DFT results

At the r2SCAN meta-GGA level, neutral V_{N} in SrScSi₄N₇ in P6₃mc, No. 186 (site 6c at 0.49 0.51 0.74, N-rich) shows a formation energy of 4.75 eV.
According to r2SCAN meta-GGA, neutral V_{Nb} in wolframite-type gallium niobate (Nb-rich) has a formation energy of 14.49 eV.
At the r2SCAN meta-GGA level, neutral V_{Zr} in HfZr₄N₄ in I4/m, No. 87 (Zr-rich) shows a formation energy of 3.52 eV.
At the r2SCAN meta-GGA level, neutral V_{C} in Sc₃RuC₄ in Immm, No. 71 (C-rich) shows a formation energy of 1.68 eV.
According to r2SCAN meta-GGA, neutral V_{C} in Ti₈CN₇ in Fm3̄m, No. 225 (C-rich) has a formation energy of 1.34 eV.
At the r2SCAN meta-GGA level, a neutral Cu vacancy in Hf4CuP in P4/mcc (Cu-rich) shows a formation energy of 1.43 eV.
At the r2SCAN meta-GGA level, neutral V_{Si} in γ-pentaniobium trisilicide (Si-rich) shows a formation energy of 3.76 eV.
According to r2SCAN+rVV10, neutral V_{Nb} in Nb₃Te₄ in P6₃/m, No. 176 (Nb-rich) has a formation energy of 1.49 eV.
At the r2SCAN meta-GGA level, neutral V_{P} in Zn₂SnSiP₄ in I4̄, No. 82 (P-rich) shows a formation energy of 2.51 eV.
According to r2SCAN meta-GGA, neutral V_{Sr} in Sr₂ZrIrO₆ in I4/m, No. 87 (Sr-rich) has a formation energy of 6.13 eV.
According to r2SCAN meta-GGA, neutral V_{La} in LaY₇O₁₂ in C2/c, No. 15 (La-rich) has a formation energy of 13.63 eV.
At the r2SCAN meta-GGA level, a neutral Cu vacancy in LaCuO3 in Pm-3m (Cu-rich) (remark: Another defect let the crystal relax to a form that is 16 meV per atom lower, so the crystal is unstable at 0 K, and these numbers are for the undistorted form) shows a formation energy of 3.62 eV.